Q: What does DFT (r2SCAN) give for Al3FeTa2 (space group No. 194)?
A: The largest spin moment within a sphere is 2.19 μB, the mean spin splitting in the top 1 eV of filled states is 0.044 eV, the mean spin splitting in the bottom 1 eV of empty states is 0.054 eV, the largest spin polarisation of a current is 0.0 % and the best other order less best altermagnet is 33 meV per magnetic atom.